Simulation summary

Formula	System	Functional	Remark	Result
initially bare TiN(100), then modified (N replaced by 2 O: 11.2 per nm²)	recoil ejection of Ti from the surface, kick along the outward normal to the Ti atom, which has 5 Ti-O bonds to the surface and lies 0.44 Å below the highest atom, 0.71 nm² cell at 0 K	PBEsol on r²SCAN geometries	not checked against measurements; the free atom's calculated spin isn't the real one's	energy required to fully detach neutral Ti without re-optimisation of any atomic positions 13.95 eV
initially bare cubic TaN(100), then modified (added Cl: 1.3 per nm²)	recoil ejection of Cl from the surface, kick along the outward normal to the Cl atom, which has 1 Cl-Ta bond to the surface and is outermost, 0.77 nm² cell at 0 K	PBEsol on r²SCAN geometries	not checked against measurements	energy required to fully detach neutral Cl without re-optimisation of any atomic positions 4.70 eV
α-cristobalite SiO2(101) with 4.9 single silanols per nm², then modified (added HF: 4.9 per nm²)	recoil ejection of F from the surface, kick along the outward normal to the F atom, which has no covalent bonds to the surface and lies 1.97 Å below the highest atom, 1.63 nm² cell at 0 K	HSE06 on r²SCAN geometries	not checked against measurements; it's an ion on the surface but leaves neutral, so this includes moving an electron	energy required to fully detach neutral F without re-optimisation of any atomic positions 6.91 eV
fluorinated α-Al2O3(0001), with 15.3 bridging F per nm², then modified (O replaced by 2 F: 2.2 per nm²)	recoil ejection of AlF from the surface, kick along the outward normal to the group AlF as a whole, which has 4 Al-F bonds to the surface and whose Al lies 1.34 Å below the highest atom, 1.37 nm² cell at 0 K	PBEsol on r²SCAN geometries	not checked against measurements	frozen-geometry removal energy E_rem of neutral AlF 12.64 eV
Cl/Al(111) at a coverage of 3.6 atoms/nm²	recoil ejection of AlCl from the surface, kick along the outward normal to the group fragment of 1 Al and 1 Cl as a whole with ligands that it shared with its neighbours, which has 8 Al-Al and 1 Cl-Al bonds to the surface and whose Al lies 3.55 Å below the highest atom, 0.83 nm² cell at 0 K	DFT-r2SCAN	this method missed its lab check on differences between elements' cohesive energies	frozen-atom removal energy (to take neutral fragment of 1 Al and 1 Cl far away with every atom frozen) 3.60 eV
S/Mo(110) at a coverage of 14.3 atoms/nm²	recoil ejection of S from the surface, kick along the outward normal to the S atom, which has 1 S-Mo bond to the surface and is outermost, 0.84 nm² cell at 0 K	RPBE on r²SCAN geometries	the same calculation in r2SCAN missed its lab check on differences between elements' cohesive energies	energy required to fully detach neutral S without re-optimisation of any atomic positions 4.46 eV
bare anatase TiO2(101)	recoil ejection of O from the surface, kick 25° from the outward normal at a random open azimuth to the O atom, which has 2 O-Ti bonds to the surface and is outermost, 1.16 nm² cell at 0 K	RPBE on r²SCAN geometries	not checked against measurements	energy required to fully detach neutral O without re-optimisation of any atomic positions 8.06 eV
Si(110), with one H on each top Si atom, then modified (H replaced by F: 0.8 per nm²)	recoil ejection of SiF from the surface, kick along the outward normal to the group SiF as a whole, which has 3 Si-Si bonds to the surface and whose Si lies 1.31 Å below the highest atom, 1.25 nm² cell at 0 K	DFT-r2SCAN	this method missed its lab check on differences between elements' cohesive energies	frozen-geometry removal energy E_rem of neutral SiF 6.62 eV
rearranged form of bare monoclinic HfO2(001), then modified (O replaced by S: 0.9 per nm²)	recoil ejection of S from the surface, kick along the outward normal to the S atom, which has 3 S-Hf bonds to the surface and is outermost, 1.06 nm² cell at 0 K	RPBE on r²SCAN geometries	not checked against measurements	energy required to fully detach neutral S without re-optimisation of any atomic positions 7.08 eV
β-Si₃N₄(0001) bearing 6.0 NH₂/nm² and 6.0 NH/nm², then modified with 1.3 added HF/nm²	recoil ejection of NH3 from the surface, kick along the outward normal to the group NH3 as a whole, which has no covalent bonds to the surface and whose N lies 0.64 Å below the highest atom, 1.50 nm² cell at 0 K	RPBE on r²SCAN geometries	not checked against measurements	frozen-geometry removal energy E_rem of neutral NH₃ 0.19 eV
Ru(0001), with a quarter layer of O in hcp hollows (2×2)	recoil ejection of Ru from the surface, kick along the outward normal to the Ru atom, which has 9 Ru-Ru bonds to the surface and lies 1.23 Å below the highest atom, 1.01 nm² cell at 0 K	DFT-r2SCAN	this method missed its lab check on differences between elements' cohesive energies	energy required to fully detach neutral Ru without re-optimisation of any atomic positions 7.44 eV
initially bare Cu(111), then modified (added Cl: 9.1 per nm²)	recoil ejection of Cu from the surface, kick along the outward normal to the Cu atom, which has 9 Cu-Cu and 3 Cu-Cl bonds to the surface and lies 1.60 Å below the highest atom, 0.66 nm² cell at 0 K	r²SCAN+rVV10 on r²SCAN geometries	the same calculation in r2SCAN missed its lab check on differences between elements' cohesive energies	energy required to fully detach neutral Cu without re-optimisation of any atomic positions 4.88 eV
bare MgO(100) modified by 2:1 F-for-O replacement (5.7/nm²)	recoil ejection of Mg from the surface, kick along the outward normal to the Mg atom, which has 3 Mg-O and 2 Mg-F bonds to the surface and lies 2.27 Å below the highest atom, 1.41 nm² cell at 0 K	PBEsol on r²SCAN geometries	not checked against measurements	energy required to fully detach neutral Mg without re-optimisation of any atomic positions 10.99 eV
H-capped Si₀.₅Ge₀.₅(100)-(2×1) surface (one H per dimer atom) to which 3.3 O per nm² have been added	recoil ejection of SiO2 from the surface, kick along the outward normal to the group SiO2 as a whole with ligands that it shared with its neighbours, which has 1 Si-Ge, 1 Si-O and 2 O-Si bonds to the surface and whose Si lies 2.69 Å below the highest atom, 1.22 nm² cell at 0 K	DFT-r2SCAN	not checked against measurements	frozen-geometry removal energy E_rem of neutral SiO₂ 13.30 eV
AlN(10-10):OH,H (OH on each top Al, H on each top N)	recoil ejection of N from the surface, kick along the outward normal to the N atom, which has 4 N-Al bonds to the surface and lies 3.08 Å below the highest atom, 0.93 nm² cell at 0 K	PBEsol on r²SCAN geometries	not checked against measurements	energy required to fully detach neutral N without re-optimisation of any atomic positions 11.78 eV
bare GaN(10-10)	recoil ejection of Ga from the surface, kick along the outward normal to the Ga atom, which has 4 Ga-N bonds to the surface and lies 0.82 Å below the highest atom, 0.99 nm² cell at 0 K	HSE06 on r²SCAN geometries	not checked against measurements	energy required to fully detach neutral Ga without re-optimisation of any atomic positions 10.87 eV
rearranged amorphous InGaZnO₄ with OH, then modified by replacing OH with Br (5.2 per nm²)	recoil ejection of GaBr from the surface, kick along the outward normal to the group GaBr as a whole with ligands that it shared with its neighbours, which has 4 Ga-O and 1 Br-In bonds to the surface and whose Ga lies 2.33 Å below the highest atom, 1.16 nm² cell at 0 K	RPBE on r²SCAN geometries	not checked against measurements; a learned potential made the glass	frozen-geometry removal energy E_rem of neutral GaBr 7.19 eV
initially clean GaAs(110) surface with Cl added to a coverage of 5.9 × 10¹⁴ cm⁻²	recoil ejection of GaCl from the surface, kick along the outward normal to the group GaCl as a whole, which has 2 Ga-As and 1 Ga-Cl bonds to the surface and whose Ga lies 1.95 Å below the highest atom, 1.35 nm² cell at 0 K	HSE06 on r²SCAN geometries	not checked against measurements	frozen-geometry removal energy E_rem of neutral GaCl 3.20 eV
W(110), with half a layer of O in threefold hollows (2×1)	recoil ejection of WO from the surface, kick along the outward normal to the group WO as a whole with ligands that it shared with its neighbours, which has 10 W-W and 2 O-W bonds to the surface and whose W lies 1.20 Å below the highest atom, 1.13 nm² cell at 0 K	DFT-r2SCAN	this method missed its lab check on differences between elements' cohesive energies	frozen-geometry removal energy E_rem of neutral WO 12.01 eV
pristine (-111) facet of m-ZrO₂	recoil ejection of O from the surface, kick 25° from the outward normal at a random open azimuth to the O atom, which has 2 O-Zr bonds to the surface and is outermost, 1.33 nm² cell at 0 K	HSE06 on r²SCAN geometries	not checked against measurements	energy required to fully detach neutral O without re-optimisation of any atomic positions 9.18 eV
bare bixbyite Y2O3(111)	recoil ejection of O from the surface, kick along the outward normal to the O atom, which has 4 O-Y bonds to the surface and lies 1.36 Å below the highest atom, 1.94 nm² cell at 0 K	PBEsol on r²SCAN geometries	not checked against measurements	energy required to fully detach neutral O without re-optimisation of any atomic positions 9.77 eV
O/Ge(100) at a coverage of 0.8 nm⁻² (substrate initially bare with p(2×2) buckled dimers)	recoil ejection of GeO from the surface, kick along the outward normal to the group GeO as a whole with ligands that it shared with its neighbours, which has 2 Ge-Ge and 1 O-Ge bonds to the surface and whose Ge lies 0.07 Å below the highest atom, 1.28 nm² cell at 0 K	RPBE on r²SCAN geometries	the same calculation in r2SCAN missed its lab check on differences between elements' cohesive energies	frozen-geometry removal energy E_rem of neutral GeO 3.23 eV
H-terminated 4H-SiC(0001) with one H bonded to every topmost Si	recoil ejection of C from the surface, kick along the outward normal to the C atom, which has 4 C-Si bonds to the surface and lies 2.10 Å below the highest atom, 0.98 nm² cell at 0 K	RPBE on r²SCAN geometries	not checked against measurements	energy required to fully detach neutral C without re-optimisation of any atomic positions 12.40 eV
pristine platinum (100) surface	recoil ejection of Pt from the surface, kick along the outward normal to the Pt atom, which has 8 Pt-Pt bonds to the surface and is outermost, 1.23 nm² cell at 0 K	RPBE on r²SCAN geometries	the same calculation in r2SCAN missed its lab check on differences between elements' cohesive energies	energy required to fully detach neutral Pt without re-optimisation of any atomic positions 5.47 eV
rearranged form of bare β-Ga2O3(010), then modified (O replaced by 2 Cl: 2.9 per nm²)	recoil ejection of Cl from the surface, kick along the outward normal to the Cl atom, which has 1 Cl-Ga bond to the surface and is outermost, 1.37 nm² cell at 0 K	DFT-r2SCAN	not checked against measurements	energy required to fully detach neutral Cl without re-optimisation of any atomic positions 4.06 eV